Simulation summary

Q: What does DFT-r2SCAN give for ruthenium in an interstitial position in 4H-SiC (4H polytype, charge state +2) (remark: such values missed their lab check)?
A: The C 1s BE(defective) − BE(pristine), initial state only, 3-atom mean for the lower-valued of 2 kinds of site at 2.2 Å from the defect centre is 1.53 eV and the initial-state C 1s core-level binding energy shift relative to the pristine crystal, averaged over 3 atoms at 2.2 Å from the defect center (higher value of 2 inequivalent site types at that distance) is 1.74 eV.